Calculated properties

formula, symmetry, theory, result
AsP2, P2_1/m, r2SCAN+rVV10, density of states N(E) averaged over approximately EF ± 0.4 eV 0.302 states/eV per atom
TaNbP2, P3m1, DFT-PBE, ΔHf -0.54 eV/atom
TaSiC2, P3m1, MS2, calculated band gap 0.00 eV
Hf3Ti5N8, P4/mmm, DFT-PBE, mean atomic volume 10.5 Å^3/atom
hexagonal close-packed Pt, -, DFT-PBE, density of states N(E) averaged over approximately EF ± 0.2 eV 1.937 states/eV per atom; average Fermi velocity 3.644 10⁵ m/s; ΔE vs. FCC 54.55 meV per atom
Co2FeVO6, P-1, PBE+U, length of lattice vector a 5.188 Å; b-axis lattice constant 5.203 Å; cell parameter along the c axis 7.431 Å
Sn3Si5, Pmm2, DFT-PBEsol, ΔHf 0.14 eV/atom
Hf2ZrGeO8, Cm, DFT-PBE, crystal density 7.955 g/cm^3; avg. NN distance rNN 1.970 Å; length of lattice vector a 12.53 Å; b-axis lattice constant 3.652 Å; cell parameter along the c axis 5.935 Å; cell angle beta (conventional cell) 94.39 degrees